Computed values

r²SCAN predicts that V2GaC [R3m] (lattice fixed to that of Ta2GaC) has a mean density of states in a window of roughly ±0.2 eV centred on EF of 0.691 states/eV per atom, a mean magnitude of the group velocity on the Fermi surface of 2.564 10⁵ m/s, a Drude plasma energy ħω_p averaged over directions of 3.347 eV, an ab-plane unscreened plasma frequency of 3.804 eV, a bare c-axis plasma frequency ωp,c of 2.160 eV and a ρ × λ (directional average) of 14.95 10⁻¹⁶ Ω m².
HSE predicts that LaScCu2Ga2 [P-3m1] (P = 3 GPa) has a mean density of states in a window of roughly ±0.2 eV centred on EF of 0.402 states/eV per atom.